Compound, Space group, System, Theory, Remark, Interatomic distance of the most elongated Ni-Si neighbor pair at 25% strain in tension [Å], Interatomic distance of the most elongated Ni-Si neighbor pair at 27.5% strain in tension [Å]
Ni₃Si, Pm3̄m, "L12, pulled along [111], free to relax laterally and in shear", DFT (r2SCAN), past the first instability in r2SCAN, 2.848, 2.891